First-principles data

At the ωB97X-D3(BJ) level, the gas-phase reaction TaH2Br3 + H2 → TaH3Br2 + HBr shows a length of the new tantalum–hydrogen bond in the first reaction product of 1.74 Å, a Mayer bond order of the new Ta-H bond in the first product of 0.97, a Hirshfeld charge of Ta in the first product of 0.46 e, a newly formed H–Br bond distance in product 2 of 1.42 Å and a Mayer bond order of the new H-Br bond in the second product of 0.99.